First-principles data

Within SOGGA, Hf6SiAs2 [#143] is found to have a DOS within ~0.4 eV of EF of 0.457 states/eV per atom.
Within vdW-DF-cx, LaLu2O4 [Cmcm] is found to have a DOS within ~0.4 eV of EF of 0.225 states/eV per atom.
Zr2WNb2C5 [R-3m] was studied in BEEF-vdW, where its DOS within ~0.4 eV of EF equals 0.316 states/eV per atom.
Within r²SCAN, Hf4Zn2Sn5 [P2/m] is found to have a DOS within ~0.4 eV of EF of 0.524 states/eV per atom.
Within r2SCAN-L, W6Si3C2N [#3] (-0.5% isotropic strain within the (001) plane) is found to have a DOS within ~0.4 eV of EF of 0.477 states/eV per atom.
Within GGA-PBEsol, YCr4Cu3O12 [Im-3] is found to have a DOS within ~0.4 eV of EF of 0.445 states/eV per atom, a spin polarization near EF of 65.22 %, a shear modulus (VRH average) of 114.0 GPa, an isotropic Young's modulus in the Voigt–Reuss–Hill (VRH) scheme of 295.4 GPa, an elastic tensor component C11 of 403.1 GPa and an elastic tensor component C12 of 159.7 GPa.
Within BEEF-vdW, Pd8Ga6SnGe [#146] (-0.5% isotropic strain within the (0001) plane) is found to have a DOS within ~0.4 eV of EF of 0.238 states/eV per atom, an E_strained − E_unstrained of 0.484 meV per atom and a ⟨σ∥⟩ (tension positive) of -0.870 GPa.
Within LAK, Zr4Pt7Ge6 [#229] (2.5 GPa) is found to have a DOS within ~0.4 eV of EF of 0.693 states/eV per atom.
Mo3VS8 [#187] (4.5 GPa) was studied in r2SCAN+rVV10, where its DOS within ~0.4 eV of EF equals 0.109 states/eV per atom, its spin polarization near EF equals -48.59 % and its maximum local spin moment equals 0.898 μ_B.
HfNbF6 [P4/mmm] (P4/mmm order with 33% unlike pairs) was studied in GGA-PBEsol, where its DOS within ~0.4 eV of EF equals 0.669 states/eV per atom and its total energy with respect to the Fm-3m-ordered phase equals 7.665 meV per atom.
Y3Ni3Zn2N2 [#166] was studied in MS-B86bl, where its DOS within ~0.4 eV of EF equals 0.435 states/eV per atom.
Ti4NbW3Cu4 [#2] (10 GPa) was studied in HSE, where its DOS within ~0.4 eV of EF equals 0.484 states/eV per atom.